Calculated properties

Crystal  Space group  Functional  DOS near E$_{F}$ (about ±0.2 eV) [states/eV per atom]
trigonal LaScNi$_{2}$Sn$_{2}$  P$\bar{3}$m1, trigonal  OFR2  0.454